DFT results

1. ZrB$_{2}$ in P6/mmm, No. 191, Pd$_\text{B}$ center, Δμ$_{i}$ ≤ 0 and vacancy E$_{f}$ ≥ 0 as the only bounds on the rich limits, no limits from other compounds: optB86b-vdW on r2SCAN geometries (remark: not checked against measurements; may not be converged with the cell's size) solution energy of Pd under Zr-rich conditions, relative to bulk Pd 2.39 eV, solution energy of Pd under B-rich conditions, relative to bulk Pd 3.97 eV
2. NbN in P$\bar{6}$m2, No. 187, Pt$_\text{Nb}$ center: PBEsol on r2SCAN geometries (remark: not checked against measurements) defect formation energy of dissolved Pt, chemical potentials fixed by bulk Pt and bulk Nb 4.55 eV
3. ZrN in Fm$\bar{3}$m, No. 225, P$_\text{i}$ center, minimum-energy P_N kick-out configuration, P adjacent to 1 N, N host atoms displaced from lattice sites, P from P2 gas: RPBE on rescaled r2SCAN geometries (remark: not checked against measurements) solution energy without ZPE correction 4.85 eV, energy of solution corrected for zero-point vibrations using r2SCAN frequencies 4.91 eV
4. HfB$_{2}$ in P6/mmm, No. 191, Cl$_\text{i}$ center, preferred site, Cl from HCl with H$_{2}$ evolution: r2SCAN+rVV10 on rescaled r2SCAN geometries (remark: not checked against measurements) solution energy without ZPE correction 13.17 eV, energy of solution corrected for zero-point vibrations using r2SCAN frequencies 13.22 eV